| compound | space group | functional | remark | mixing energy relative to Sc₂GaN₃ and Sc₂AlN₃ in the I4/mmm structure [meV atom⁻¹] |
|---|---|---|---|---|
| AlGaN₆Sc₄ | Cmmm | HSE06 hybrid DFT | doubtful: it includes the strain energy of another functional's geometry | 1.236 |